First-principles data

Q: What does PBE give for GaIn$_{2}$AlO$_{6}$ (R3)?
A: The directionally averaged hole effective mass (harmonic mean) is 1.728 m₀.

Task: estimate the r²SCAN result for wurtzite AlN (P63mc) (+1% uniaxial strain along [0001], other dimensions held).
Answer: directionally averaged hole effective mass (harmonic mean) 0.678 m₀

Q: What does LDA (VWN) give for AlTaO4 (P-4m2) (remark: doubtful)?
A: The directionally averaged hole effective mass (harmonic mean) is 1.020 m₀.

Task: estimate the PBE+D3 result for β-quartz germanium dioxide (remark: doubtful).
Answer: directionally averaged hole effective mass (harmonic mean) 3.405 m₀

Q: What does TASK give for Sn$_{2}$SbS$_{2}$Br$_{3}$ (Cmc2$_{1}$)?
A: The directionally averaged hole effective mass (harmonic mean) is 1.546 m₀.

Q: What does r²SCAN give for TiZrHfPb$_{3}$O$_{9}$ (P3m1) (+2% biaxial strain in the (0001) plane)?
A: The directionally averaged hole effective mass (harmonic mean) is 0.749 m₀, the strain energy is 9.835 meV atom⁻¹ and the direction-averaged in-plane stress σ$_{ip}$ (positive for tension) is 5.826 GPa.

Task: estimate the WC result for AlIn$_{3}$Cu$_{4}$O$_{8}$ (P2/m) (at 2 GPa) (remark: doubtful).
Answer: directionally averaged hole effective mass (harmonic mean) 1.465 m₀

Q: What does r²SCAN give for antifluorite sodium telluride?
A: The directionally averaged hole effective mass (harmonic mean) is 0.735 m₀.

Task: estimate the r²SCAN+D3(BJ) result for Ti$_{2}$La$_{3}$N$_{3}$O$_{4}$ (I$\bar{4}$m2).
Answer: directionally averaged hole effective mass (harmonic mean) 0.627 m₀

Q: What does PBE give for ordered Mg$_{0.4}$Zn$_{0.6}$O (R3m) (-1% uniaxial strain along [0001])?
A: The directionally averaged hole effective mass (harmonic mean) is 0.823 m₀, the strain energy is 0.806 meV atom⁻¹ and the uniaxial normal stress (compression negative) is -1.735 GPa.

Task: estimate the PBEsol result for Zn$_{3}$CaO$_{4}$ (I$\bar{4}$2m).
Answer: directionally averaged hole effective mass (harmonic mean) 1.062 m₀

Task: estimate the LDA result for Cd$_{3}$Zn$_{2}$Mg$_{3}$Se$_{8}$ (Pm) (on the lattice of Mg3Zn2Cd3S8).
Answer: directionally averaged hole effective mass (harmonic mean) 0.620 m₀

Q: What does r²SCAN give for Ba$_{3}$P$_{4}$ (Fdd2)?
A: The directionally averaged hole effective mass (harmonic mean) is 0.863 m₀.

Q: What does TASK give for Ca$_{3}$SeTe$_{2}$ (P$\bar{6}$m2)?
A: The directionally averaged hole effective mass (harmonic mean) is 0.510 m₀.

Task: estimate the PBE result for Li2SrNb2O7 (I4/mmm) (+2% biaxial strain in the (001) plane, other dimensions held).
Answer: directionally averaged hole effective mass (harmonic mean) 1.822 m₀, strain energy 11.26 meV atom⁻¹ and direction-averaged in-plane stress σ$_{ip}$ (positive for tension) 7.086 GPa

Task: estimate the PBE result for MoW$_{3}$S$_{4}$Se$_{4}$ (Pm) (+1.5% uniaxial strain along [010], other dimensions held).
Answer: directionally averaged hole effective mass (harmonic mean) 0.752 m₀